Computed values

Q: What does r2SCAN give for neutral silicon on the titanium site (SiTi) in ordered Hf0.5Ti0.5Si2 (space group Pmma, No. 51) (simulation box of 48 atoms)?
A: The density of states within about 0.4 eV of the Fermi level is 0.247 states/eV per atom.

Q: What does HSE06 give for a (110) slab of ordered Sr1.5Ca0.5Zn (space group P4mm, No. 99) (thickness t = 5.4 Å)?
A: The computed band gap is 0.0 eV.

Q: What does HSE06 give for neutral silicon on the zinc site (SiZn) (site 3 of 3) in ordered SrZn2Ge0.5Si1.5 (space group P-4m2, No. 115) (simulation box of 30 atoms)?
A: The density of states within about 0.4 eV of the Fermi level is 0.157 states/eV per atom.

Q: What does WC give for a (110) slab of intermetallic Ti4MoNi (space group P4/mmm, No. 123) (thickness t = 6.6 Å) (remark: doubtful: it includes the strain energy of another functional's geometry)?
A: The surface energy is 2.2 J/m2.

Q: What does r2SCAN give for B substituting for C in Sn2Si7C (space group R3m) (1 in 4)?
A: The density of states within about 0.4 eV of the Fermi level is 0.074 states/eV per atom.

Q: What does PBEsol give for Ir substituting for Co (next to 6 Ge and 3 Hf) in HfCoGe (space group P-62c) (1 in 12)?
A: The lattice constant a is 6.652 Å, the lattice constant c is 6.977 Å, the mean distance from the doped site to its 9 nearest neighbours is 2.605 Å and the change in volume per atom is 1.343 %.

Task: estimate the LDA result for a gallium atom occupying a magnesium lattice site (GaMg) (site 1 of 2) in ordered Mg0.5Cd0.5Te (space group R3m, No. 160) (1/8 substitution) (remark: doubtful).
Answer: net spin moment of the cell 0.002 μB and largest spin moment on one atom 0.001 μB

Task: estimate the r2SCAN result for intermetallic Au3Ag7 (space group P-1, No. 2).
Answer: lattice constant a 4.141 Å, lattice constant b 5.783 Å and lattice constant c 7.647 Å

Task: estimate the PBEsol result for a (110) slab of intermetallic La3ZnIn2 (space group P4/mmm, No. 123) (thickness t = 5.3 Å).
Answer: surface energy 0.9 J/m2

Task: estimate the r2SCAN result for a neutral O interstitial in La2Ru3Co (space group R-3m) (24-atom cell, from the pure elements) (remark: doubtful: it includes the strain energy of another functional's geometry).
Answer: defect formation energy -1.8 eV

Task: estimate the PBEsol result for the lithium chromium selenide LiCrSe2 (space group P-3m1, No. 164).
Answer: largest spin moment on one atom 2.910 μB

Task: estimate the optPBE-vdW result for Sb substituting for P in Cu3PSe4 (space group I-42m) (1 in 5).
Answer: computed gap between filled and empty levels 0.000 eV

Task: estimate the MACE-MPA-0 (machine-learned potential) result for intermetallic Ni2AuSn4 (space group C2/m, No. 12).
Answer: volume 20 Å³/atom

Task: estimate the PBEsol result for a (10-10) slab of intermetallic Zr3IrRh2Zn3 (space group P-62m, No. 189) (thickness t = 18.8 Å).
Answer: density of states within about 0.2 eV of the Fermi level 0.724 states/eV per atom

Task: estimate the MACE-MPA-0 (machine-learned potential) result for the (10-10) surface of CaIrSn (space group P-62m) (6.2 Å film).
Answer: surface energy 1.0 J/m2

Task: estimate the r²SCAN+D3(BJ) result for Zr6C3N2 (space group C2/m, No. 12).
Answer: computed band gap 0.0 eV

Task: estimate the HSE06 result for intermetallic Pt7Sn3 (space group C2/m, No. 12) (remark: doubtful: it includes the strain energy of another functional's geometry).
Answer: energy of formation -0.5 eV/atom

Q: What does r2SCAN give for neutral zinc on the mercury site (ZnHg) (site 2 of 3) in cadmium mercury zinc telluride CdHg3Zn3Te7 (space group R3m, No. 160) (42 atoms per supercell, pure elements as reference)?
A: The defect formation energy is -0.8 eV.

Q: What does HSE06 give for a bismuth atom occupying a magnesium lattice site (BiMg) (site 2 of 2) in ordered Mg0.75Hg0.25S (space group Pmn21, No. 31) (1/12 substitution) (remark: doubtful: it includes the strain energy of another functional's geometry)?
A: The substitution energy is 4.2 eV.

Task: estimate the PBEsol result for a (100) slab of ordered CdSn0.5Ge0.5As2 (space group I-4, No. 82) (thickness t = 15.1 Å).
Answer: surface energy 0.6 J/m2

Q: What does r²SCAN+SOC give for a (10-11) slab of intermetallic RuRh4 (space group R-3m, No. 166) (thickness t = 4.6 Å)?
A: The surface energy is 2.7 J/m2.

Task: estimate the r2SCAN result for Sn4Si2Ge5N (space group P1) (middle pair).
Answer: shortest distance between the two N atoms 2.867 Å

Q: What does GAM give for a neutral calcium-site vacancy (VCa) (next to 1 Ga and 7 Zn) in intermetallic Ca6Zn5Ga (space group Cmmm, No. 65) (36 atoms per supercell, pure elements as reference) (remark: doubtful: it includes the strain energy of another functional's geometry)?
A: The defect formation energy is 2.4 eV.

Q: What does HSE06 give for a germanium atom occupying a tellurium lattice site (GeTe) (4-fold site) in digallium pentatelluride (space group I4/m, No. 87) (1/20 substitution)?
A: The lattice constant a is 8.091 Å, the lattice constant c is 6.894 Å, the mean distance from the doped site to its 4 nearest neighbours is 2.979 Å and the change in volume per atom is -1.156 %.